Calculated properties

* IrPd3Ga4 in R3: r²SCAN distance between the nearest iridium and gallium atoms 2.49 Å, distance between the nearest palladium and gallium atoms 2.55 Å
* Ag5Zn2Ga4 in C2/m: r²SCAN number of electrons in occupied 4d states per Ag atom 9.8, occupied Ag 4d band center relative to the Fermi level -5.32 eV, number of electrons in occupied 3d states per Zn atom 10, occupied Zn 3d band center relative to the Fermi level -7.93 eV, number of electrons in occupied 4s states per Ga atom 1.4, occupied Ga 4s band center relative to the Fermi level -6.43 eV
* Sr3Ca2Rh2 in C2/m: r²SCAN electric field gradient Vzz at Ca 1.53 ×10²¹ V/m², ηQ(Ca) 0.19, absolute value of the nuclear quadrupole coupling constant of calcium 1.51 MHz, highest NQR transition frequency for Ca 0.323 MHz, electric field gradient Vzz at Rh -0.97 ×10²¹ V/m², ηQ(Rh) 0.04
* Ta5Rh in Cmmm: r²SCAN lightness (L*) 82, CIELAB a* -1, yellowness (b*) 4, chroma C* 4
* Sc3RhGa3Si2 in P-62m: r²SCAN electric field gradient Vzz at Ga -7.82 ×10²¹ V/m², ηQ(Ga) 0.35, absolute value of the nuclear quadrupole coupling constant of gallium 32.3 MHz, highest NQR transition frequency for Ga 16.5 MHz, electric field gradient Vzz at Si -3.03 ×10²¹ V/m², ηQ(Si) 0.00
* HfNbMn4 in P-3m1: r²SCAN dNN(Mn–Mn) 2.47 Å, distance between the nearest niobium and manganese atoms 2.91 Å, distance between the nearest hafnium and manganese atoms 2.94 Å
* Cs3Ca2PbF9 in P-3m1: r2SCAN with spin–orbit coupling VB spin splitting 0.00 meV, valence-band spin-splitting coefficient α 0.00 eV Å, conduction-band split-off energy 1.20 eV, conduction-band spin splitting 0.00 meV, spin-splitting coefficient α for conduction electrons 0.00 eV Å
* Sc2Ni4P3 in P-62m: r²SCAN number of electrons in occupied 3d states per Sc atom 2.0, occupied Sc 3d band center relative to the Fermi level -2.81 eV, number of electrons in occupied 3d states per Ni atom 8.9, occupied Ni 3d band center relative to the Fermi level -2.46 eV, number of electrons in occupied 3p states per P atom 4.0, occupied P 3p band center relative to the Fermi level -4.94 eV
* ScTaRu in Cmcm: r²SCAN mean interband ε″ (800–2500 nm) 27
* CaPd2P2 in P4/mmm: r²SCAN unscreened Drude ħω_p 4.69 eV, lowest bare plasma energy over all polarisations 4.46 eV, lowest-energy plasmon 15.55 eV, plasmonic quality factor −ε1/ε2 at 633 nm 0.01, solar-weighted absorptance of an optically thick sample 45 %, daylight transmittance of a 10 nm film 38 %
* CaNiRhAs2 in P4/nmm: r²SCAN mean atomic volume 16.8 Å^3/atom
* Zr5Ge4 in P6_3/mcm: r²SCAN Re εr at 633 nm wavelength 5.8, imaginary permittivity ε″ at 633 nm 22